Calculated properties

We ran HSE06 on CoGa$_{3}$Ni$_{2}$ [P4/mmm, No. 123] (P = 4 GPa) and found that its lowest ω$_{opt}$(Γ) (< 0 if imaginary) is 110.9 cm⁻¹. When CdS$_{2}$Sn [R-3m, No. 166] is calculated with r2SCAN, the enthalpy of formation is -0.57 eV atom⁻¹. We ran PET-OMAD-S (machine-learned potential) on AlMoZn$_{2}$ [P4/mmm, No. 123] and found that its isotropic shear modulus μ (Hill approximation) is 67.82 GPa, its E$_{Hill}$ is 175.5 GPa, its elastic stiffness c11 is 183.6 GPa, its elastic stiffness c12 is 138.8 GPa, its elastic stiffness c13 is 103.3 GPa and its elastic stiffness c33 is 218.5 GPa. We ran r2SCAN on AlGa$_{2}$La$_{3}$Y$_{3}$Zn$_{3}$ [Imm2, No. 44] (remark: without LO-TO splitting) and found that its highest phonon wavenumber at q = 0 (without LO–TO splitting) is 229 cm⁻¹.